DFT results

bare, unpassivated (-111) surface of the monoclinic polymorph of HfO2, surface Hf atom (bonded to 6 O, and to O of the adsorbate; 1.1 Å below the adsorbate-free surface's top heavy atom) beside intact adsorbed N2O, areal coverage of 0.76 per square nanometer by r²SCAN ΔSCF on r²SCAN+rVV10 geometries (remark: its lab check passed, but had no case like this; its calibration, in a metal, may not carry over; less sure for a transition metal in a compound) → Hf 4f7/2 core-electron binding energy (CEBE) from the adsorbate-free substrate's vacuum level on a scale anchored to one measured line 21.88 eV